Computed values

At the r2SCAN level, a neutral Zn-site vacancy in Zn2MgRb2Si2H10 [C2/c, #15] (zinc chemical potential at its upper limit) shows an E_f of 1.00 eV. At the r2SCAN level, a neutral Ta-site vacancy in TaMgLiO4 [P4_122, #91] (tantalum chemical potential at its upper limit) shows an E_f of 15.55 eV.